[HSE06 on r2SCAN geometries] rearranged form of bare monoclinic HfO2(001), then modified (added HCl: 8.5 per nm²), recoil ejection of HCl from the surface, 1.06 nm² cell at 0 K, HCl (no covalent bonds to the surface, Cl highest) kicked as a whole along the outward normal (remark: not checked against measurements): unrelaxed removal energy of neutral HCl (all atoms fixed) = 0.09 eV